Calculated properties

Within vdW-DF-cx, VPt2Se4Te2 [P-3m1] (at 6 GPa) is found to have a mean density of states in a window of roughly ±0.2 eV centred on E_F of 0.454 states/eV per atom, a spin polarization near E_F of 67.76 % and a max. atomic spin moment m_s of 1.679 μ_B.

Within DFT-PBEsol, orthorhombic SrTiNi2Zn [#38] is found to have a mean density of states in a window of roughly ±0.2 eV centred on E_F of 0.823 states/eV per atom.

Within RPBE, monoclinic IrNi3Ge2Si2 [#6] (biaxially strained by +2% in the (001) plane) is found to have a mean density of states in a window of roughly ±0.2 eV centred on E_F of 0.304 states/eV per atom.

rhombohedral Sr2Hg4CdAl [#166] was studied in DFT-PBEsol, where its mean density of states in a window of roughly ±0.2 eV centred on E_F equals 0.426 states/eV per atom.